Computed values

compound  space group  system  theory  remark  ¹⁷⁵Lu isotropic hyperfine parameter a [MHz]  anisotropic ¹⁷⁵Lu hyperfine constant b (A∥ = a + 2b) [MHz]
monoclinic hafnium oxide  P2$_1$/c  defect pair of Hf-site Lu and Hf-site Ta (Lu$_{Hf}$–Ta$_{Hf}$), charge +1, spin 1/2, about C1 symmetry, nucleus: Lu with 7 O at 2.15 to 2.33 Å, part of the defect, 2.33 Å from the atom with the most spin  DD-PBE0 on HSE06 geometries  the isotropic part lacks core polarization  -22.1  -0.73